## BaVSn<sub>2</sub>F<sub>8</sub> (P-1)
PBEsol results
volume: 15.9 Å^3/atom

## α-Ti (P63/mmc), (10-11) surface, 19.8 Å film
PBEsol results
work function Φ: 4.11 eV
lab value: Ti (P63/mmc): work function 4.3 eV

## Ta<sub>3</sub>W<sub>2</sub>N<sub>5</sub> (Amm2), neutral point defect Ta<sub>W</sub> (site 1 of 2), 50-atom cell
r2SCAN results
density of electronic states g(E) within roughly 0.4 eV on either side of the Fermi level: 0.320 states/eV per atom

## TiAlNb<sub>2</sub>C<sub>4</sub> (0 1 0) (C2/m), 7.7 Å film
HSE12s results
remark: doubtful: it includes the strain energy of another functional's geometry
surface formation energy: 3.57 J/m2

## Ti<sub>6</sub>Rh<sub>7</sub>Al<sub>16</sub> (Fm-3m), point defect Hf<sub>Ti</sub>, 1 in 6
HSE06 results
remark: doubtful: it includes the strain energy of another functional's geometry
substitution energy: -0.28 eV

## Cs2AgAuCl2Br4 (I4/mmm), S substituting for Cl, 1 in 8
HSE06 results
remark: doubtful: it includes the strain energy of another functional's geometry
substitution energy: 2.96 eV

## vacancy-ordered double perovskite cesium hexachlorotellurate (1 1 1) (Fm-3m), 12.0 Å film
PBEsol results
electron affinity χ: 3.38 eV

## ZnGePAs (Cc)
r2SCAN results
remark: doubtful
average electron effective mass: 0.22 mₑ